Calculated properties

According to PBEsol, MgAg2SnSe4 (I-42m) has a ΔEf of -0.4 eV atom⁻¹.
According to r2SCAN, Cd3HgZn2Se6 (Cm) has a ΔEf of -0.7 eV atom⁻¹.
At the MS2 level, Hf3SnSe5Te3 (P3m1) (remark: doubtful: it includes the strain energy of another functional's geometry) shows a ΔEf of -0.9 eV atom⁻¹.
According to SevenNet-l3i5 (machine-learned potential), K2BaCdBiSb (I212121) has a ΔEf of -0.6 eV atom⁻¹.
According to optB88-vdW, NaCdPO4 (I-4) has a ΔEf of -2.0 eV atom⁻¹.
According to SevenNet-0 (machine-learned potential), Hf4AgCu (P4/mmm) has a ΔEf of -0.1 eV atom⁻¹.
According to PBEsol, YLuO4 (C2/m) has a ΔEf of -3.0 eV atom⁻¹.
At the LAK level, ordered Sr0.5Ca0.5AuGa (P-3m1) (remark: doubtful: it includes the strain energy of another functional's geometry) shows a ΔEf of -0.7 eV atom⁻¹.
At the HSE06 level, Hg3Ga3SbAs2Te3 (Cm) (remark: doubtful: it includes the strain energy of another functional's geometry) shows a ΔEf of -0.3 eV atom⁻¹.
At the r²SCAN+rVV10 level, TaNi2As2 (P-3m1) shows a ΔEf of -0.3 eV atom⁻¹.
At the r²SCAN+rVV10 level, CaCoSn (P4/nmm) shows a ΔEf of -0.3 eV atom⁻¹.
At the PET-OMat-S (machine-learned potential) level, Rh7Al (Fm-3m) shows a ΔEf of -0.3 eV atom⁻¹.
At the HSE06 level, HfMoSe4 (C2/m) (remark: doubtful: it includes the strain energy of another functional's geometry) shows a ΔEf of -0.9 eV atom⁻¹.
According to LAK, ScNbO4 (P21/c) (remark: doubtful: it includes the strain energy of another functional's geometry) has a ΔEf of -3.4 eV atom⁻¹.
At the vdW-DF2 level, LuSbO4 (I41/a) shows a ΔEf of -2.6 eV atom⁻¹.
At the r2SCAN level, MgFeO2 (I41/amd) (remark: doubtful: the run may have ended in a false, metastable or unconverged electronic or spin state) shows a ΔEf of -2.1 eV atom⁻¹.